Calculated properties

Within DFT-r2SCAN, HgAl2S4 (I-4) is found to have a mean phonon frequency (Hg) of 59 cm-1, a mean phonon frequency (Al) of 329 cm-1 and a mean phonon frequency (S) of 256 cm-1.